Relaxed structures from a DFT study of a regular Si-O bond near the interface of SiO2 on the polar faces of 4H-SiC (model 3)

They can include metastable forms and reference structures, such as a clean host or a free molecule. Learned potentials proposed many of the starting structures, and made any amorphous part.

A reaction's end (C91H11NO62Si119), relaxed in r2SCAN:
284
Lattice="11.0972 0 0 -0.4268 11.089 0 -0.2774 0.1456 26.3739" pbc="T T T"
C 4.123 4.484 0.587
C 3.272 7.474 0.58
C 0.038 0.043 0.737
C 8.031 0.777 0.662
C 5.031 1.516 0.689
C 1.96 2.174 0.741
C 10.131 3.002 0.718
C 7.138 3.754 0.665
C 1.155 5.211 0.734
C 6.313 6.699 0.747
C 5.507 9.634 0.666
C 9.299 5.958 0.78
C 0.334 8.164 0.781
C 8.51 8.971 0.81
C 2.415 10.401 0.83
Si 3.718 2.742 1.224
Si 9.772 1.254 1.264
Si 6.74 2.018 1.301
Si 0.728 3.488 1.326
Si 8.852 4.233 1.311
Si 5.851 4.971 1.291
Si 2.867 5.728 1.254
Si 8.03 7.193 1.335
Si 5.012 7.93 1.29
Si 4.19 10.875 1.273
Si -0.103 6.447 1.357
Si 2.03 8.648 1.365
Si 10.23 9.437 1.396
Si 7.174 10.173 1.359
Si 1.626 0.534 1.609
C 9.734 1.267 3.191
C 6.733 2.013 3.19
C 3.728 2.752 3.155
C 0.752 3.489 3.22
C 8.86 4.228 3.206
C 5.864 4.97 3.183
C 2.89 5.72 3.168
C -0.092 6.45 3.241
C 8.021 7.207 3.22
C 5.015 7.932 3.188
C 7.17 10.154 3.232
C 4.174 10.879 3.189
C 2.044 8.657 3.252
C 10.181 9.417 3.274
C 1.619 0.534 3.4
Si 6.306 0.29 3.842
Si 8.446 2.5 3.83
Si 5.443 3.246 3.812
Si 2.465 3.991 3.82
Si 7.583 5.465 3.829
Si 4.59 6.206 3.822
Si 6.73 8.424 3.841
Si 3.349 1.039 3.877
Si 0.317 1.784 3.899
Si 10.571 4.727 3.852
Si 1.617 6.935 3.862
Si 9.732 7.687 3.871
Si 3.749 9.16 3.852
Si 0.772 9.878 3.937
Si 8.884 10.645 3.866
C 6.31 0.287 5.737
C 8.447 2.504 5.731
C 5.453 3.247 5.715
C 2.473 3.991 5.726
C 10.583 4.731 5.748
C 7.589 5.467 5.727
C 4.599 6.21 5.721
C 6.734 8.423 5.735
C 3.75 9.166 5.748
C 3.338 1.036 5.765
C 0.331 1.779 5.78
C 1.622 6.943 5.756
C 9.73 7.688 5.762
C 0.769 9.894 5.81
C 8.878 10.641 5.761
Si 5.878 4.976 6.345
Si 1.621 0.544 6.403
Si 9.724 1.278 6.384
Si 6.736 2.014 6.351
Si 3.753 2.764 6.366
Si 0.769 3.505 6.382
Si 8.875 4.234 6.356
Si 2.9 5.713 6.368
Si -0.085 6.457 6.382
Si 8.018 7.193 6.363
Si 5.028 7.931 6.365
Si 2.051 8.664 6.403
Si 10.153 9.409 6.409
Si 7.166 10.144 6.372
Si 4.181 10.885 6.38
C 6.739 2.011 8.236
C 3.75 2.76 8.25
C 8.887 4.239 8.24
C 5.879 4.978 8.231
C 8.026 7.196 8.246
C 1.618 0.546 8.299
C 9.733 1.277 8.262
C 0.778 3.505 8.271
C 2.901 5.718 8.257
C -0.078 6.468 8.271
C 5.03 7.933 8.253
C 2.048 8.672 8.291
C 10.156 9.415 8.301
C 7.17 10.14 8.263
C 4.174 10.884 8.263
Si 7.172 3.747 8.841
Si 11.002 0.054 8.937
Si 8.032 0.781 8.878
Si 5.024 1.524 8.874
Si 2.055 2.274 8.922
Si 10.166 2.998 8.886
Si 4.171 4.479 8.883
Si 1.196 5.233 8.905
Si 9.312 5.972 8.879
Si 6.321 6.706 8.866
Si 3.326 7.439 8.904
Si 0.343 8.189 8.939
Si 8.452 8.909 8.918
Si 5.457 9.659 8.893
Si 2.471 10.397 8.925
C 7.179 3.751 10.708
C 6.328 6.711 10.745
C 8.04 0.776 10.76
C 5.024 1.517 10.755
C 2.062 2.276 10.832
C 10.177 2.994 10.773
C 4.164 4.475 10.775
C 1.197 5.241 10.799
C 9.328 5.977 10.763
C 3.327 7.443 10.797
C 8.459 8.9 10.829
C 5.455 9.663 10.787
C 2.465 10.403 10.829
C -0.103 0.061 10.851
C 0.349 8.203 10.857
Si 6.746 2.017 11.298
Si 8.898 4.244 11.324
Si 5.886 4.981 11.314
Si 0.774 3.519 11.429
Si 2.901 5.722 11.431
Si 8.033 7.154 11.435
Si 5.042 7.927 11.387
Si 7.173 10.146 11.4
Si 4.173 10.895 11.431
Si 1.61 0.555 11.461
Si 9.708 1.302 11.473
Si 3.789 2.747 11.458
Si -0.075 6.47 11.451
Si 2.07 8.678 11.481
Si 10.151 9.427 11.502
C 6.746 1.997 13.11
C 8.93 4.255 13.148
C 5.868 4.99 13.136
C 0.784 3.547 13.318
C 2.911 5.732 13.338
C 5.055 7.907 13.258
C 7.161 10.133 13.275
C 1.59 0.569 13.35
C 9.68 1.333 13.45
C 3.832 2.73 13.403
C -0.059 6.478 13.362
C 8.034 7.11 13.363
C 2.099 8.686 13.416
C 10.145 9.444 13.447
C 4.175 10.896 13.352
Si 6.33 0.343 13.798
Si 6.762 8.371 13.847
Si 8.306 2.663 13.891
Si 5.66 3.296 13.891
Si 2.542 3.988 13.936
Si 10.552 4.753 13.895
Si 7.552 5.268 13.89
Si 4.655 6.173 13.854
Si 3.299 1.017 14.005
Si 0.326 1.853 13.956
Si 1.647 6.96 14.009
Si 9.722 7.673 14.003
Si 3.865 9.152 13.985
Si 0.795 9.926 14.004
Si 8.804 10.673 14.019
C 7.174 3.737 15.123
O 6.454 0.567 15.416
O 10.254 4.812 15.528
O 4.853 6.078 15.478
H 9.719 7.648 15.486
O 6.734 8.292 15.473
O 0.39 2.107 15.562
N 2.815 3.951 15.608
O 4.231 9.12 15.624
O 0.97 9.957 15.648
O 3.063 0.888 15.66
O 1.647 7.003 15.675
O 8.48 10.689 15.657
H 3.06 3.067 16.03
H 7.168 3.732 16.209
H 2.221 4.444 16.244
Si 5.577 8.752 16.51
Si 7.125 11.111 16.472
Si 1.68 11.038 16.631
Si 10.418 4.736 17.126
Si 4.721 6.094 17.076
Si 0.562 2.194 17.17
Si 1.763 6.611 17.24
O 6.314 9.965 17.3
O 0.865 0.633 17.476
O 7.93 1.214 17.476
O 0.778 5.352 17.518
O 5.293 7.545 17.546
O 10.415 3.174 17.607
O 3.206 6.01 17.593
O 5.483 4.861 17.777
O 2.646 10.485 17.797
O 1.866 2.829 17.917
O 9.379 5.663 17.953
H 1.844 3.767 18.128
O 1.501 7.744 18.349
Si 7.6 1.69 18.963
O 7.025 3.201 19.005
Si 5.678 4.085 19.182
Si 2.543 10.483 19.413
Si 9.55 6.265 19.465
O 4.437 3.12 19.568
O 10.362 7.672 19.579
O 6.523 0.698 19.678
O 8.985 1.625 19.803
Si 0.8 8.179 19.756
O 3.812 9.566 19.867
O 1.14 9.765 19.865
O 8.069 6.562 19.991
O 3.039 0.884 20.058
O 10.355 5.113 20.302
O 5.86 5.179 20.359
O 5.835 7.837 20.535
Si 3.814 2.151 20.72
Si 6.685 6.494 20.806
Si 4.74 8.923 21.025
O 1.323 7.544 21.162
Si 6.255 0.603 21.286
Si 9.032 1.681 21.412
O 5 1.546 21.649
O 2.886 3.039 21.7
O 5.544 10.158 21.72
Si 10.336 4.486 21.799
O 9.409 3.17 21.874
O 10.108 0.638 22.002
O 7.578 1.222 21.99
O 3.758 8.155 22.043
O 2.821 5.687 22.087
Si 2.447 7.254 22.297
O 0.69 4.174 22.411
O 7.052 6.331 22.379
Si 2.297 4.242 22.599
O 9.621 5.589 22.716
O 8.738 9.616 23.252
Si 8.236 5.974 23.413
Si 9.496 11.037 23.444
O 1.996 7.573 23.859
O -0.129 11.008 24.107
O 2.72 4.159 24.179
O 8.638 7.254 24.293
Si 8.047 8.723 24.414
O 9.022 0.815 24.459
O 7.807 4.866 24.48
O 6.44 8.606 24.509
O 5.295 4.144 24.593
O 7.124 2.408 24.657
O 4.065 6.394 24.742
O 3.949 9.098 24.678
O 5.952 11.088 24.657
Si 3.157 7.718 25.044
Si 3.918 4.809 25.09
Si 7.585 0.975 25.185
Si 6.767 3.863 25.187
Si 5.375 9.661 25.185
Si 0.823 0.382 25.555
O 1.364 1.956 25.693
O 8.539 9.415 25.782
O 1.747 10.538 25.778
H 4.762 1.644 25.964
H 9.888 3.172 25.993
H 0.824 5.35 26.008
H 6.054 6.845 26.026
H 9.056 6.118 26.065
H 0.057 8.322 26.057

A reaction's end (C91H11NO62Si119), relaxed in HSE06:
284
Lattice="11.0972 0 0 -0.4268 11.089 0 -0.2774 0.1456 26.3739" pbc="T T T"
C 4.097 4.482 0.625
C 3.253 7.472 0.607
C 8.011 0.777 0.696
C 5.007 1.513 0.725
C 7.112 3.754 0.698
C 5.488 9.633 0.703
C 0.017 0.043 0.772
C 1.936 2.17 0.771
C 10.108 3.001 0.755
C 1.132 5.208 0.769
C 9.274 5.955 0.817
C 6.29 6.698 0.784
C 0.312 8.16 0.816
C 8.492 8.97 0.839
C 2.39 10.399 0.853
Si 9.751 1.252 1.301
Si 6.715 2.016 1.333
Si 3.692 2.738 1.261
Si 8.827 4.231 1.346
Si 5.825 4.97 1.326
Si 2.844 5.727 1.288
Si 4.99 7.928 1.325
Si 4.165 10.872 1.306
Si 0.705 3.485 1.364
Si -0.127 6.443 1.393
Si 8.007 7.193 1.371
Si 2.009 8.646 1.395
Si 10.209 9.434 1.432
Si 7.154 10.171 1.393
Si 1.605 0.532 1.645
C 9.709 1.262 3.22
C 6.707 2.008 3.219
C 3.702 2.747 3.185
C 8.833 4.223 3.236
C 5.837 4.966 3.213
C 2.865 5.716 3.197
C 4.988 7.927 3.219
C 4.148 10.873 3.219
C 0.726 3.484 3.252
C -0.118 6.445 3.273
C 7.995 7.203 3.252
C 2.021 8.652 3.28
C 10.157 9.412 3.305
C 7.145 10.149 3.261
C 1.595 0.529 3.433
Si 5.416 3.242 3.84
Si 2.439 3.987 3.848
Si 6.281 0.284 3.868
Si 3.325 1.034 3.906
Si 0.29 1.778 3.926
Si 8.418 2.495 3.856
Si 10.543 4.722 3.88
Si 7.554 5.461 3.857
Si 4.564 6.201 3.852
Si 1.591 6.929 3.889
Si 9.705 7.681 3.899
Si 6.702 8.418 3.87
Si 3.724 9.154 3.882
Si 8.859 10.638 3.892
Si 0.749 9.87 3.964
C 5.424 3.241 5.737
C 2.446 3.985 5.748
C 4.569 6.201 5.747
C 6.283 0.28 5.759
C 3.312 1.03 5.789
C 0.3 1.771 5.802
C 8.417 2.496 5.751
C 10.551 4.724 5.77
C 7.557 5.46 5.75
C 1.595 6.934 5.778
C 9.699 7.678 5.786
C 6.702 8.414 5.761
C 3.723 9.157 5.776
C 0.743 9.882 5.833
C 8.85 10.63 5.78
Si 1.593 0.535 6.417
Si 9.692 1.267 6.399
Si 6.705 2.008 6.369
Si 3.725 2.758 6.388
Si 0.74 3.499 6.396
Si 8.842 4.228 6.374
Si 5.848 4.968 6.369
Si 2.871 5.704 6.393
Si -0.113 6.449 6.401
Si 7.986 7.185 6.386
Si 4.997 7.918 6.393
Si 2.025 8.652 6.426
Si 10.124 9.397 6.426
Si 7.138 10.135 6.39
Si 4.155 10.878 6.402
C 6.703 2.004 8.249
C 1.588 0.534 8.304
C 9.694 1.261 8.27
C 3.719 2.755 8.268
C 0.745 3.498 8.277
C 8.85 4.232 8.253
C 5.846 4.967 8.254
C 2.87 5.706 8.281
C -0.104 6.459 8.286
C 7.991 7.186 8.267
C 4.996 7.912 8.281
C 2.021 8.656 8.311
C 10.127 9.4 8.312
C 7.139 10.127 8.277
C 4.149 10.874 8.282
Si 7.984 0.771 8.887
Si 4.991 1.52 8.893
Si 2.021 2.264 8.921
Si 10.131 2.985 8.875
Si 7.133 3.735 8.862
Si 4.14 4.472 8.912
Si 1.166 5.222 8.921
Si 9.284 5.967 8.885
Si 6.29 6.686 8.898
Si 3.292 7.42 8.94
Si 8.424 8.899 8.933
Si 5.429 9.637 8.902
Si 2.442 10.384 8.927
Si 10.543 11.128 8.935
Si 0.314 8.18 8.954
C 10.134 2.973 10.742
C 7.14 3.737 10.728
C 7.973 0.763 10.764
C 4.981 1.519 10.775
C 2.02 2.267 10.813
C 4.132 4.47 10.804
C 1.164 5.226 10.817
C 9.306 5.977 10.759
C 6.299 6.68 10.784
C 3.284 7.416 10.848
C 8.436 8.889 10.842
C 5.428 9.627 10.785
C 2.441 10.389 10.819
C 10.533 11.135 10.836
C 0.324 8.198 10.87
Si 6.694 2.018 11.348
Si 8.874 4.236 11.287
Si 1.582 0.541 11.426
Si 9.65 1.28 11.424
Si 0.721 3.497 11.399
Si 5.854 4.949 11.378
Si 8.011 7.141 11.447
Si 5.009 7.896 11.411
Si 7.138 10.123 11.4
Si 4.16 10.874 11.398
Si 3.73 2.755 11.475
Si 2.861 5.684 11.488
Si -0.099 6.466 11.46
Si 2.036 8.681 11.502
Si 10.131 9.422 11.514
C 8.922 4.255 13.083
C 6.7 1.997 13.18
C 5.844 4.955 13.218
C 1.577 0.563 13.306
C 9.605 1.293 13.337
C 0.69 3.506 13.277
C 5.017 7.868 13.287
C 7.13 10.093 13.276
C 4.18 10.867 13.279
C 3.755 2.754 13.385
C 2.854 5.663 13.45
C -0.067 6.485 13.372
C 8.025 7.096 13.365
C 2.072 8.71 13.443
C 10.138 9.449 13.471
Si 6.316 0.314 13.783
Si 0.225 1.781 13.817
Si 3.324 1.009 13.868
Si 8.317 2.673 13.867
Si 10.511 4.758 13.866
Si 7.576 5.25 13.897
Si 4.622 6.13 13.896
Si 6.737 8.332 13.851
Si 2.374 3.882 13.988
Si 1.636 6.981 14.042
Si 9.707 7.674 14.006
Si 3.848 9.153 13.973
Si 8.772 10.659 13.987
Si 5.636 3.281 14.076
Si 0.782 9.975 14.057
C 7.397 3.786 15.122
O 6.423 0.499 15.42
O 0.069 1.85 15.431
O 3.366 0.795 15.504
O 10.274 4.857 15.506
O 4.822 5.956 15.526
H 9.698 7.648 15.489
O 6.706 8.241 15.48
O 4.234 9.147 15.608
O 8.466 10.69 15.631
O 2.063 3.583 15.651
O 1.744 7.169 15.688
O 0.961 10.221 15.711
N 4.964 2.934 15.85
H 3.956 2.959 15.991
H 5.282 1.987 16.061
H 7.424 3.779 16.206
Si 0.981 2.631 16.493
H 5.415 3.573 16.496
Si 5.56 8.755 16.496
Si 7.129 11.083 16.463
Si 2.347 0.141 16.576
Si 10.514 4.883 17.096
Si 4.692 6.103 17.116
Si 1.838 6.76 17.247
O 1.682 1.439 17.314
O 6.335 9.934 17.299
O 7.882 1.205 17.466
O -0.017 3.416 17.49
O 3.168 5.906 17.542
O 5.209 7.572 17.541
O 0.599 5.839 17.555
O 2.686 10.535 17.806
O 5.499 4.91 17.851
O 9.325 5.494 18.02
O 1.789 7.872 18.419
Si 7.591 1.667 18.965
O 7.015 3.18 18.997
Si 5.724 4.118 19.251
Si 9.611 6.269 19.443
O 10.492 7.648 19.444
Si 2.561 10.536 19.421
O 4.461 3.184 19.636
O 6.51 0.693 19.687
Si 0.891 8.226 19.731
O 8.98 1.598 19.788
O 1.141 9.837 19.848
O 3.815 9.625 19.916
O 3.055 0.949 20.047
O 8.154 6.685 19.988
O 5.992 5.213 20.394
O 10.377 5.176 20.377
O 5.859 7.868 20.519
Si 3.829 2.184 20.763
Si 6.774 6.57 20.804
Si 4.757 8.939 21.037
O 1.348 7.631 21.178
Si 6.261 0.604 21.298
Si 9.041 1.672 21.397
O 5.007 1.543 21.669
O 5.567 10.163 21.741
O 2.91 3.059 21.751
O 9.423 3.162 21.83
Si 10.34 4.483 21.832
O 10.094 0.628 22.02
O 7.582 1.24 21.978
O 3.795 8.14 22.046
O 2.778 5.706 22.103
Si 2.456 7.282 22.309
O 0.687 4.144 22.437
O 7.127 6.417 22.375
Si 2.285 4.258 22.63
O 9.624 5.523 22.816
O 8.749 9.613 23.295
Si 8.242 5.989 23.454
Si 9.484 11.045 23.472
O 2.015 7.596 23.872
O -0.144 11.04 24.139
O 2.691 4.182 24.21
O 8.66 7.261 24.337
O 8.997 0.809 24.482
O 7.715 4.912 24.504
Si 8.056 8.725 24.457
O 5.249 4.101 24.638
O 6.451 8.618 24.553
O 7.132 2.422 24.691
O 3.959 9.09 24.71
O 5.935 11.096 24.699
O 4.057 6.385 24.782
Si 3.892 4.804 25.131
Si 3.158 7.717 25.073
Si 7.57 0.981 25.22
Si 6.731 3.865 25.221
Si 5.375 9.662 25.224
Si 0.804 0.389 25.594
O 1.346 1.958 25.745
O 8.533 9.41 25.83
O 1.724 10.546 25.819
H 4.736 1.641 26.001
H 9.866 3.168 26.032
H 0.799 5.345 26.046
H 9.029 6.119 26.102
H 6.031 6.845 26.064
H 0.033 8.317 26.093

A reaction's end (C91H11NO62Si119), relaxed in HSE06:
284
Lattice="11.0972 0 0 -0.4268 11.089 0 -0.2774 0.1456 26.3739" pbc="T T T"
C 4.116 4.481 0.603
C 3.27 7.472 0.593
C 8.029 0.777 0.68
C 5.028 1.515 0.709
C 10.128 3.002 0.738
C 7.134 3.754 0.682
C 5.504 9.633 0.686
C 0.035 0.044 0.755
C 1.954 2.171 0.754
C 1.151 5.209 0.752
C 9.294 5.958 0.797
C 6.309 6.699 0.766
C 0.332 8.163 0.799
C 8.51 8.967 0.82
C 2.409 10.402 0.836
Si 3.712 2.74 1.243
Si 9.77 1.254 1.284
Si 6.736 2.017 1.318
Si 0.725 3.486 1.347
Si 8.848 4.233 1.328
Si 5.845 4.97 1.306
Si 2.864 5.728 1.27
Si 5.008 7.929 1.307
Si 4.184 10.874 1.29
Si -0.106 6.446 1.375
Si 8.027 7.193 1.356
Si 2.028 8.649 1.379
Si 10.227 9.436 1.414
Si 7.173 10.17 1.373
Si 1.624 0.534 1.627
C 9.732 1.266 3.205
C 6.731 2.012 3.204
C 3.725 2.751 3.169
C 0.75 3.489 3.236
C 8.857 4.227 3.219
C 5.861 4.969 3.195
C 2.888 5.72 3.18
C 8.018 7.206 3.237
C 5.012 7.931 3.202
C 7.169 10.153 3.244
C 4.171 10.878 3.202
C -0.095 6.45 3.256
C 2.043 8.657 3.263
C 10.179 9.417 3.288
C 1.617 0.534 3.416
Si 8.443 2.5 3.841
Si 5.44 3.245 3.823
Si 2.463 3.991 3.831
Si 7.579 5.465 3.84
Si 4.588 6.206 3.833
Si 6.304 0.288 3.851
Si 3.348 1.038 3.889
Si 0.315 1.783 3.911
Si 10.569 4.726 3.864
Si 1.615 6.935 3.872
Si 9.729 7.687 3.882
Si 6.727 8.424 3.851
Si 3.746 9.16 3.863
Si 0.771 9.877 3.948
Si 8.882 10.644 3.877
C 6.308 0.286 5.743
C 8.446 2.503 5.737
C 5.452 3.246 5.721
C 2.472 3.991 5.732
C 7.587 5.466 5.734
C 4.598 6.209 5.728
C 6.731 8.422 5.742
C 3.337 1.036 5.773
C 0.329 1.779 5.788
C 10.581 4.731 5.755
C 1.621 6.943 5.762
C 9.728 7.688 5.77
C 3.748 9.165 5.755
C 0.768 9.894 5.818
C 8.876 10.641 5.768
Si 5.876 4.975 6.348
Si 1.62 0.544 6.407
Si 9.723 1.278 6.388
Si 6.735 2.013 6.353
Si 3.751 2.764 6.37
Si 0.768 3.505 6.386
Si 8.874 4.234 6.359
Si 2.898 5.713 6.372
Si -0.086 6.457 6.386
Si 8.017 7.192 6.365
Si 5.026 7.931 6.369
Si 2.05 8.664 6.407
Si 10.151 9.408 6.414
Si 7.165 10.143 6.375
Si 4.179 10.885 6.384
C 6.739 2.01 8.236
C 3.749 2.76 8.25
C 8.887 4.239 8.24
C 5.878 4.978 8.231
C 8.026 7.196 8.246
C 1.617 0.546 8.301
C 9.733 1.277 8.262
C 0.778 3.506 8.272
C 2.9 5.718 8.258
C -0.077 6.468 8.272
C 5.029 7.933 8.253
C 2.047 8.672 8.292
C 10.156 9.415 8.303
C 7.169 10.14 8.264
C 4.173 10.883 8.264
Si 7.172 3.747 8.836
Si 11.001 0.054 8.936
Si 8.032 0.78 8.874
Si 5.022 1.523 8.87
Si 2.054 2.274 8.921
Si 10.166 2.998 8.883
Si 4.169 4.479 8.881
Si 1.196 5.233 8.903
Si 9.312 5.972 8.875
Si 6.321 6.706 8.861
Si 3.326 7.439 8.902
Si 0.343 8.189 8.938
Si 8.452 8.909 8.917
Si 5.456 9.659 8.891
Si 2.471 10.398 8.924
C 5.023 1.517 10.748
C 7.18 3.751 10.699
C 6.329 6.711 10.736
C -0.103 0.062 10.846
C 8.041 0.775 10.752
C 2.062 2.277 10.827
C 10.178 2.994 10.767
C 4.163 4.475 10.768
C 1.198 5.243 10.794
C 9.329 5.978 10.755
C 3.326 7.443 10.792
C 8.459 8.899 10.823
C 5.455 9.663 10.78
C 2.465 10.403 10.825
C 0.349 8.204 10.853
Si 6.746 2.016 11.283
Si 8.9 4.244 11.311
Si 5.886 4.981 11.298
Si 0.774 3.521 11.421
Si 2.902 5.723 11.424
Si -0.074 6.47 11.443
Si 8.033 7.152 11.425
Si 5.043 7.926 11.376
Si 7.173 10.146 11.388
Si 4.174 10.896 11.423
Si 1.61 0.556 11.452
Si 9.708 1.304 11.466
Si 3.79 2.747 11.45
Si 2.071 8.679 11.474
Si 10.151 9.428 11.494
C 6.747 1.995 13.091
C 8.934 4.256 13.132
C 5.868 4.99 13.116
C 5.057 7.905 13.244
C 1.59 0.571 13.339
C 0.786 3.551 13.308
C 2.911 5.735 13.329
C 8.034 7.104 13.348
C 7.162 10.132 13.261
C 4.176 10.896 13.341
C 9.678 1.337 13.437
C 3.837 2.729 13.389
C -0.058 6.481 13.351
C 2.102 8.688 13.405
C 10.146 9.446 13.434
Si 6.334 0.343 13.783
Si 4.657 6.172 13.839
Si 6.765 8.368 13.827
Si 0.326 1.857 13.94
Si 8.304 2.665 13.868
Si 5.663 3.296 13.868
Si 2.546 3.987 13.922
Si 10.552 4.757 13.885
Si 7.552 5.265 13.866
Si 3.299 1.018 13.991
Si 1.647 6.964 13.998
Si 9.721 7.674 13.986
Si 3.87 9.152 13.97
Si 0.797 9.929 13.991
Si 8.804 10.675 14.002
C 7.172 3.738 15.093
O 6.465 0.571 15.398
O 6.745 8.288 15.45
O 0.389 2.114 15.542
O 10.247 4.824 15.516
O 4.865 6.072 15.46
H 9.712 7.652 15.467
O 3.063 0.89 15.644
N 2.832 3.944 15.588
O 4.245 9.113 15.603
O 0.975 9.964 15.633
O 8.483 10.69 15.638
O 1.642 7.015 15.664
H 3.074 3.06 16.007
H 7.164 3.733 16.177
H 2.264 4.455 16.231
Si 5.588 8.743 16.484
Si 7.13 11.106 16.453
Si 1.68 11.045 16.616
Si 0.564 2.201 17.147
Si 10.427 4.745 17.111
Si 4.729 6.092 17.056
Si 1.765 6.619 17.225
O 6.32 9.957 17.273
O 0.862 0.641 17.452
O 7.931 1.199 17.468
O 0.792 5.35 17.491
O 5.31 7.538 17.52
O 10.422 3.184 17.586
O 3.212 6.028 17.564
O 5.472 4.854 17.765
O 2.639 10.501 17.79
O 1.863 2.837 17.892
O 9.404 5.673 17.953
H 1.828 3.772 18.104
O 1.5 7.732 18.351
Si 7.598 1.679 18.951
O 7.019 3.187 18.981
Si 5.681 4.08 19.167
Si 2.543 10.491 19.405
Si 9.555 6.278 19.464
O 4.441 3.125 19.572
O 10.37 7.681 19.585
O 6.521 0.695 19.668
O 8.979 1.61 19.795
Si 0.807 8.183 19.755
O 3.807 9.572 19.863
O 1.144 9.768 19.852
O 8.071 6.587 19.971
O 3.039 0.89 20.055
O 10.342 5.131 20.318
O 5.883 5.179 20.334
O 5.828 7.832 20.534
Si 3.814 2.154 20.718
Si 6.693 6.497 20.79
Si 4.738 8.925 21.016
O 1.332 7.56 21.164
Si 6.255 0.602 21.273
Si 9.031 1.668 21.401
O 4.999 1.54 21.64
O 2.897 3.047 21.701
O 5.547 10.158 21.703
Si 10.337 4.478 21.801
O 9.427 3.153 21.851
O 10.093 0.624 22.01
O 7.573 1.226 21.975
O 3.759 8.162 22.038
O 2.814 5.695 22.093
Si 2.451 7.263 22.3
O 0.695 4.171 22.4
O 7.067 6.317 22.358
Si 2.299 4.247 22.598
O 9.617 5.55 22.746
O 8.758 9.607 23.28
Si 8.228 5.962 23.414
Si 9.493 11.039 23.46
O 2.01 7.58 23.864
O -0.134 11.037 24.125
O 2.717 4.162 24.178
O 8.629 7.244 24.286
Si 8.056 8.716 24.433
O 9.006 0.802 24.472
O 7.775 4.872 24.487
O 6.45 8.618 24.532
O 5.28 4.125 24.617
O 7.125 2.408 24.678
O 3.959 9.089 24.698
O 5.942 11.091 24.685
O 4.061 6.384 24.762
Si 3.909 4.801 25.104
Si 3.162 7.713 25.057
Si 7.577 0.975 25.205
Si 6.755 3.86 25.204
Si 5.378 9.66 25.207
Si 0.82 0.391 25.577
O 1.362 1.96 25.727
O 8.55 9.385 25.808
O 1.741 10.549 25.803
H 4.759 1.643 25.985
H 9.886 3.171 26.015
H 0.82 5.347 26.029
H 6.051 6.848 26.046
H 9.047 6.122 26.081
H 0.053 8.321 26.076
